Simulation summary

crystal & system & functional & remark & result \\
\hline
clean (-111)-oriented monoclinic HfO2 surface & C atom (in C4F5; bonded to 2 C) of reacted hexafluorobutadiene (split into C4F5 (on Hf and O) and F (on Hf)), 0.76 nm⁻² coverage & r²SCAN on r²SCAN+rVV10 geometries & other products may be lower & ground-state q_Bader(C) 0.05 e; Bader charge of C with the core hole (hole charge included) -1.32 e; screening electrons gained by the adsorbate with the core hole (Bader count, which overstates charge transfer) 0.19 \\
3C-SiC & Au dopant on a C site, charge state +3, free-carrier scattering neglected, defect concentration 1 × 10²⁰ cm⁻³ & r²SCAN + T-matrix and Boltzmann transport & this method missed its lab check on dopants that give free carriers; the defect's scattering is probably a little low & average inverse relaxation time for phonon-defect scattering at 2 THz (force-constant change ΔK only) 0.19 ns⁻¹; average inverse relaxation time for phonon-defect scattering at 3 THz (force-constant change ΔK only) 1.2 ns⁻¹; average inverse relaxation time for phonon-defect scattering at 4 THz (force-constant change ΔK only) 6.0 ns⁻¹; average inverse relaxation time for phonon-defect scattering at 6 THz (force-constant change ΔK only) 230 ns⁻¹; average inverse relaxation time for phonon-defect scattering at 8 THz (force-constant change ΔK only) 110 ns⁻¹; average inverse relaxation time for phonon-defect scattering at 12 THz (force-constant change ΔK only) 100 ns⁻¹ \\
α-cristobalite SiO2(101) with 4.9 F per nm² & etch step (*O)SiF3 + FNO(g) → *ONO + SiF4(g) (FNO breaking the last Si-O back bond; once the site has reacted with 2 HF), 1.63 nm² cell & HSE06-D3(BJ)//r²SCAN+rVV10 with a CCSD(T) cluster correction & not checked against measurements & E_ads = E(surface + reactant) − E(surface) − E(reactant) -0.44 eV; E(separated products) − E(separated reactants) -0.04 eV; ΔE_rxn from isolated reactants to adsorbed products (before desorption) -0.28 eV; energy required to desorb the volatile reaction product 0.23 eV \\
CH2CCHCH* → CHCHCCH* + H* on Ru(10-15) & - & rev-vdW-DF2 & this method missed its lab check & energy barrier for the surface reaction from the adsorbed initial state 0.52 eV \\
transition structure for formation of SiHCl2I and SiH3I via gas-phase ligand exchange of SiH2Cl2 with SiH2I2 & on the singlet potential energy surface & ωB97X-D3(BJ) & - & r_Si–H (breaking bond) 1.59 Å; Si–H Mayer BO (bond being broken) 0.49; r_Si–I (breaking bond) 2.76 Å; Si–I Mayer BO (bond being broken) 0.63; d(Si–I) of the forming bond 2.85 Å; Mayer bond order (MBO) of the Si–I bond being formed 0.53 \\
ZnO & O self-interstitial, charge +1, spin 1/2, about C1 symmetry, nucleus: O with 1 O at 1.32 Å and 2 Zn at 2.07 Å, part of the defect and with the most spin, mean of 2 alike & PBEsol on HSE06 geometries & - & a_iso(¹⁷O) -18.2 MHz; b(¹⁷O) in A∥ = a + 2b -61.9 MHz; ¹⁷O quadrupolar coupling constant CQ 13.5 MHz; Voronoi spin population of the atom 0.355 electrons \\
gas-phase ion-pair formation e⁻ + GeMe3(OAc) → GeMe3⁺ + OAc⁻ + e⁻ & - & PBE0-D3(BJ)//ωB97X-D3(BJ) & not checked against measurements & minimum energy thermochemically required for the reaction at 0 K 7.46 eV \\
Si(111) slab whose topmost Si atoms each carry one H & reaction Si-H* + SiCl4 → Si-SiCl3* + HCl (ligand exchange on a hydrogen-ended surface), cell area 1.15 nm² & HSE06-D3(BJ)//r²SCAN+rVV10 with a CCSD(T) cluster correction & not checked against measurements & E_act (adsorbed reactants → TS) 2.96 eV; TS energy relative to isolated reactants 2.61 eV; Ea,rev (from adsorbed products) 2.41 eV; effective barrier with desorption included (largest climb from any state to a later one along the reaction path) 2.96 eV \\